DFT results

Within scalar-relativistic r2SCAN, an isolated neutral B–Os atom pair (B → Os (at rest), vs. E<sub>lab</sub>, classical scattering on the repulsive part of V(r), lowest state found) (remark: not checked against measurements) is found to have a nuclear stopping cross section (at 106 eV) of 26.8 eV Å², a nuclear stopping cross section (at 317 eV) of 47.7 eV Å², a nuclear stopping cross section (at 1057 eV) of 77.5 eV Å² and a nuclear stopping cross section (at 3170 eV) of 107 eV Å². an isolated neutral O–Sn atom pair (Sn → O (at rest), vs. E<sub>lab</sub>, classical scattering on the repulsive part of V(r), lowest state found) was studied in scalar-relativistic r2SCAN (remark: not checked against measurements), where its nuclear stopping cross section (at 842 eV) equals 541 eV Å², its nuclear stopping cross section (at 2526 eV) equals 951 eV Å², its nuclear stopping cross section (at 8420 eV) equals 1570 eV Å² and its nuclear stopping cross section (at 25260 eV) equals 2140 eV Å².